Computed values

PET-OMAD-S (machine-learned potential) predicts that Pd2GeSb (Pmc2_1) has a formation energy of -0.4 eV/atom.
PBEsol+DMFT gives nickel diphosphide (NiP2) (Pnnm) (cell parameters taken from NiAs2) a largest lasting moment of a d shell in the paramagnet of 0.067 μB, a largest instantaneous moment of a d shell of 1.064 μB and a mass enhancement of the quasiparticles of 1.133.
DFT-r2SCAN predicts that Ga5N4Sb (R3m) has a density of 5.969 g/cm³, a mean distance to the nearest neighbour of 2.024 Å, a lattice constant a of 3.173 Å, a lattice constant c of 50.38 Å and a mean distance from the Sb site to its 4 nearest neighbours of 3.055 Å.
DFT-PBEsol predicts that InGa5BSb7 (R3m) has a formation energy of 0.1 eV/atom.
DFT-PBEsol gives Pt7Te (Fm-3m) a density of states within about 0.2 eV of the Fermi level of 1.373 states/eV per atom, a shear modulus (Hill average) of 31.36 GPa, a Young's modulus (Hill average) of 90.24 GPa, an elastic constant C11 of 277.5 GPa, an elastic constant C12 of 229.5 GPa and an elastic constant C44 of 37.51 GPa.
MACE-MPA-0 (machine-learned potential) predicts that CdZn4S3Te2 (R3m) (pressure: 4 GPa) (remark: without LO-TO splitting) has a highest zone-center phonon frequency of 325 cm-1.
DFT (LDA) gives 1T-HfTe2 (P-3m1) (at 1.5 GPa) a volume of 27 Å³/atom.
DFT-PBEsol gives Sn2Ge3 (C2/m) a volume of 27 Å³/atom.